tetragonal Chinese purple (#139)
functional: r2SCAN+U
net magnetization: 0.00 μB per atom

monoclinic HgTe$_3$Zn$_2$ (#9)
functional: r2SCAN+rVV10
net magnetization: 0.00 μB per atom

orthorhombic GePtSc (#62)
functional: r2SCAN
net magnetization: 0.00 μB per atom

monoclinic K$_2$O$_4$Ti (#15)
functional: r2SCAN
net magnetization: 0.00 μB per atom

HfGeSb6Te12 (P3m1)
functional: r2SCAN+rVV10
net magnetization: 0.00 μB per atom

LaTa2O6 (C2/m)
functional: r2SCAN+rVV10
net magnetization: 0.00 μB per atom

tetragonal Li$_4$Sn (#87)
functional: LDA
net magnetization: 0.00 μB per atom

Rb2GeW3O12 (P4332)
functional: r2SCAN
net magnetization: 0.00 μB per atom